Calculated properties

compound & system & theory & remark & solute segregation energy from its most stable site in bulk Ru to the most favourable segregation site (negative for exothermic segregation) [eV] \\
\hline
N dopant at a twin boundary on the (21$\bar{3}$1) plane of hcp ruthenium & with 1.07 solute atoms per square nanometre & RPBE & the same calculation in r2SCAN missed its lab check & -1.59 \\